MnP2Se2 in P-3m1 was studied in vdW-DF-cx, where its V/N equals 20 Å^3/atom.
Within rev-vdW-DF2, SnTaHfS6 in P3m1 is found to have a V/N of 21 Å^3/atom.